First-principles data

formula  case  functional  remark  result
single S atom on a pristine freestanding 1H-MoS2 monolayer  activated complex for permeation  r²SCAN+rVV10  bonds of the sheet break open; the guest pulls one of the sheet's atoms from its place; changing places with one of the sheet's atoms may be far easier  vertical distance from the central plane of the sheet 0.00 Å; net atomic charge of S from Bader analysis -0.46 e; m_S within the PAW augmentation sphere 0.00 μ_B; shortest distance from the guest S to the sheet's S 2.22 Å; distance d(S–Mo) from the guest S to the sheet's closest Mo 2.23 Å; largest sheet-atom displacement 0.75 Å
one Se atom on free-standing graphene with a divacancy whose 4 rim atoms each carry one H  at a site where it displaces an atom of the sheet  r²SCAN+rVV10  bonds of the sheet break open  vertical distance from the central plane of the sheet 2.05 Å; in-plane offset d_∥ relative to the defect center 1.03 Å; distance d(Se–H) from the guest Se to the sheet's closest H 1.48 Å; distance d(Se–C) from the guest Se to the sheet's closest C 1.93 Å
one N atom on free-standing monolayer h-BN with a six-atom pore (one ring) whose 6 edge atoms are each terminated by one H  activated complex for permeation  r²SCAN+rVV10  changing places with one of the sheet's atoms may be far easier  vertical distance from the central plane of the sheet 0.16 Å; net atomic charge of N from Bader analysis -0.13 e; m_N within the PAW augmentation sphere 1.96 μ_B; distance d(N–H) from the guest N to the sheet's closest H 1.94 Å; largest sheet-atom displacement 1.12 Å; host-sheet strain energy E_strain 0.25 eV